DFT results

Calculations on monoclinic InGaSSe2 (#9) (-1.5% biaxial strain parallel to (010)) with GGA-PBEsol yield a lowest ω_opt(Γ) (< 0 if imaginary) of 45.98 cm-1.
With GGA-PBEsol, we obtain for orthorhombic SrHfPt2 (#65) an atomic volume of 20.9 Å^3/atom.
With r²SCAN, we obtain for BaRhCoAs2 (I-4m2) an atomic volume of 20.4 Å^3/atom.
With r²SCAN, we obtain for MoRuAu (I4mm) a ΔH_f of 0.23 eV per atom.
Calculations on pyrochlore In2Ge2O7 with HSE (remark: without LO-TO splitting) yield a maximum zone-center phonon frequency (no LO-TO splitting) of 829 cm-1.
With rev-vdW-DF2, we obtain for tetragonal TaRu2Al (#119) a computed electronic band gap of 0.00 eV.
With r²SCAN, we obtain for Na2CaGeCl6 (R3) (-2.25% biaxial strain in the (0001) plane) a total (electronic + ionic) dielectric constant of 13.7.
With HSE03, we obtain for rhombohedral RbCeS2 (#166) a computed electronic band gap of 2.77 eV.
With r²SCAN, we obtain for orthorhombic AuAgO2 (#53) an atomic volume of 14.7 Å^3/atom.
Calculations on tetragonal CaMgBi (#139) with TPSS yield a density of electronic states g(E) within roughly 0.2 eV on either side of the Fermi level of 0.241 states/eV per atom.
Calculations on triclinic Mg4Cd2TeSe5 (#1) (ε_[001] = +1%, uniaxial) with HSE yield a computed electronic band gap of 2.64 eV.
Calculations on Cu2CdSiS2Te2 (C2) (-2% uniaxial strain along [001]) with HSE yield a longest Si bond length in the first coordination shell of 2.160 Å and an average lateral strain of 0.770 %.
With MACE-MPA-0 (machine-learned potential), we obtain for wolframite-type GaTaO4 an atomic volume of 11.0 Å^3/atom.
Calculations on Sc3SeS2 (Immm) with rMS-RPBEl yield a density of electronic states g(E) within roughly 0.2 eV on either side of the Fermi level of 0.541 states/eV per atom.
With r²SCAN+SOC, we obtain for monoclinic Ag10InSn (#12) a ΔH_f of 0.00 eV per atom.
Calculations on orthorhombic Ti6Mn3TlSn2 (#65) with r²SCAN (remark: without LO-TO splitting) yield a maximum zone-center phonon frequency (no LO-TO splitting) of 301 cm-1.
Calculations on tetragonal CuGaSnTe4 (#82) with GGA-PBEsol (remark: without LO-TO splitting) yield a maximum zone-center phonon frequency (no LO-TO splitting) of 201 cm-1.
Calculations on AlB2-type TiB2 ((10-10) biaxial strain, ε_∥ = +2.4%, ε_⊥ = 0) with HSEsol (remark: without LO-TO splitting) yield a maximum zone-center phonon frequency (no LO-TO splitting) of 916 cm-1.
Calculations on V6GaSb (Pm-3) with WC (remark: doubtful: it includes the strain energy of another functional's geometry) yield a ΔH_f of -0.17 eV per atom.
Calculations on triclinic ZnTlAlSeS2Te (#1) with PET-OMat-S (machine-learned potential) yield a transverse acoustic velocity v_T in polycrystalline form of 1.921 km/s and an elastic-constant Debye temperature T_D of 212.1 K.
With HSE, we obtain for Zn2TiO4 (P-3m1) a ΔH_f of -2.09 eV per atom. Measurements on Zn2TiO4 (Fd-3m) find a formation enthalpy of -393.1 kcal/mol, or -2.435 eV/atom (298 K).
Calculations on hexagonal TaMoRu3Ag3 (#187) (lattice parameters set to TaMoRu3Pt3 values) with rev-vdW-DF2 yield a density of electronic states g(E) within roughly 0.2 eV on either side of the Fermi level of 0.811 states/eV per atom.
Calculations on trigonal NiAuIn2 (#164) with GGA-PBEsol yield a density of electronic states g(E) within roughly 0.2 eV on either side of the Fermi level of 0.423 states/eV per atom, a mean Fermi speed of 8.552 10⁵ m/s, an isotropic shear modulus μ (Hill approximation) of 28.16 GPa, a polycrystalline Young's modulus (Hill) of 77.34 GPa, a second-order elastic constant C11 of 122.5 GPa and a second-order elastic constant C12 of 90.52 GPa.
Calculations on orthorhombic Y3SbSe2 (#71) with GGA-PBEsol yield a ΔH_f of -1.64 eV per atom.
With rev-vdW-DF2, we obtain for BaAsF (Cmcm) (-2% biaxial strain in the (001) plane) (remark: doubtful) a density of electronic states g(E) within roughly 0.2 eV on either side of the Fermi level of 0.168 states/eV per atom.
With r²SCAN, we obtain for rhombohedral V2IrC (#160) (uniaxially strained by +1% along [11-20], zero transverse strain) a density of electronic states g(E) within roughly 0.2 eV on either side of the Fermi level of 0.513 states/eV per atom, a mean Fermi speed of 3.138 10⁵ m/s, an E_strained − E_unstrained of 1.868 meV per atom and an axial stress under uniaxial loading (tensile positive) of 4.933 GPa.
With r²SCAN, we obtain for monoclinic Ni2Cl5F3 (#8) (remark: not the ground state; doubtful; without LO-TO splitting) a maximum zone-center phonon frequency (no LO-TO splitting) of 590 cm-1.
With LDA, we obtain for rhombohedral CaBi2HfO6 (#146) (remark: doubtful: it includes the strain energy of another functional's geometry) a ΔH_f of -2.54 eV per atom.
Calculations on monoclinic Rb4AuHCl2 (#10) (lattice parameters set to Cs4AuHCl2 values) with MACE-MPA-0 (machine-learned potential) (remark: without LO-TO splitting) yield a maximum zone-center phonon frequency (no LO-TO splitting) of 372 cm-1.
With r²SCAN, we obtain for trigonal MgBe2As2 (#164) an atomic volume of 15.9 Å^3/atom.
With HSE12, we obtain for orthorhombic BaCaZnBi2 (#36) ((001) biaxial strain, ε_∥ = +1.5%, ε_⊥ = 0) a computed electronic band gap of 0.56 eV.
With r²SCAN, we obtain for tetragonal Ir2PdAl3 (#123) (lattice parameters set to Ir2PdGa3 values) a ρ_0λ along c of 12.80 10⁻¹⁶ Ω m².